Calculated properties

P_In in ordered In0.25Al0.75As (#215) (ordered alloy, chemical potentials referenced to the elemental phases) was studied in rev-vdW-DF2 with HSE06 band edges (remark: not checked against measurements), where its defect formation energy at mid-gap equals 1.97 eV and its thermodynamically stable charge state at EF = E_VBM + Eg/2 equals 1 e.
N_Sb in ordered AlSb0.5As0.5 (#115) (ordered alloy, chemical potentials referenced to the elemental phases) was studied in r2SCAN+rVV10 with HSE06 band edges (remark: not checked against measurements), where its defect formation energy at mid-gap equals -0.37 eV and its thermodynamically stable charge state at EF = E_VBM + Eg/2 equals 0.00 e.
Within HSE06 hybrid DFT, Zn_Sb in BiSbTe3 (#10) (ordered alloy, chemical potentials referenced to the elemental phases) (remark: an unsure finite-size correction; not checked against measurements) is found to have a defect formation energy at mid-gap of -0.51 eV, a thermodynamically stable charge state at EF = E_VBM + Eg/2 of -1 e and a formation energy at the VBM for charge state -1 of -0.19 eV.
Within HSE06 hybrid DFT, B_Sr in Aurivillius-phase Bi2O9SrTa2 (#36) (Δμi = 0 for all elements, relative to the elemental phases) (remark: not checked against measurements) is found to have a defect formation energy at mid-gap of 2.41 eV, a thermodynamically stable charge state at EF = E_VBM + Eg/2 of 1 e and a formation energy at the VBM for charge state +1 of 0.53 eV.